First-principles data

GGA-PBEsol gives Ca2O4V (#139) a stiffness matrix element C13 of 108.5 GPa, a stiffness matrix element C33 of 261.0 GPa, a stiffness matrix element C44 of 84.95 GPa, a highest spin moment of any atom of 0.581 Bohr magnetons, a ν_VRH of 0.273 and an aggregate compressional wave velocity V_P of 8.353 km/s.
r²SCAN predicts that TaPd2Au (I4/mmm) (on the lattice of TaPd2Cu) has a stiffness matrix element C13 of 277.5 GPa, a stiffness matrix element C33 of 445.9 GPa, a stiffness matrix element C44 of 156.9 GPa, a ν_VRH of 0.349, an aggregate compressional wave velocity V_P of 5.333 km/s and a polycrystalline shear wave velocity of 2.567 km/s.
HSE12s gives AlCu2GaO4 (#166) a stiffness matrix element C13 of 95.63 GPa, a stiffness matrix element C33 of 564.6 GPa, a stiffness matrix element C44 of 30.73 GPa, a ν_VRH of 0.325, an aggregate compressional wave velocity V_P of 6.980 km/s and a polycrystalline shear wave velocity of 3.557 km/s.
GGA-PBEsol predicts that CoLaPtSi2 (#129) has a stiffness matrix element C13 of 120.2 GPa, a stiffness matrix element C33 of 202.4 GPa, a stiffness matrix element C44 of 74.64 GPa, a highest spin moment of any atom of 0.467 Bohr magnetons, a ν_VRH of 0.316 and an aggregate compressional wave velocity V_P of 5.103 km/s.
GGA-PBEsol predicts that Be3Mg3Se5Te (#156) has a stiffness matrix element C13 of 34.60 GPa, a stiffness matrix element C33 of 120.3 GPa, a stiffness matrix element C44 of 14.73 GPa, a ν_VRH of 0.328, an aggregate compressional wave velocity V_P of 4.709 km/s and a polycrystalline shear wave velocity of 2.384 km/s.
r²SCAN predicts that HfInPd2 (#123) has a stiffness matrix element C13 of 98.76 GPa, a stiffness matrix element C33 of 161.9 GPa, a stiffness matrix element C44 of 31.83 GPa, a ν_VRH of 0.365, an aggregate compressional wave velocity V_P of 3.914 km/s and a polycrystalline shear wave velocity of 1.804 km/s.
r²SCAN predicts that CdSe7Zn6 (#160) has a stiffness matrix element C13 of 37.91 GPa, a stiffness matrix element C33 of 116.8 GPa, a stiffness matrix element C44 of 22.75 GPa, a ν_VRH of 0.313, an aggregate compressional wave velocity V_P of 4.293 km/s and a polycrystalline shear wave velocity of 2.240 km/s.
r²SCAN gives InPd2Ta (#123) (at the lattice parameters of ZrPd2In) a stiffness matrix element C13 of 82.71 GPa, a stiffness matrix element C33 of 127.7 GPa, a stiffness matrix element C44 of 23.36 GPa and a ν_VRH of 0.424.